formula, space group, system, theory, film thickness (nucleus to nucleus) [Å], shortest interatomic contact [Å]
PrH3O3, P63/m, "(0001) surface, 3.7 Å film", PBE, 4.120, 0.969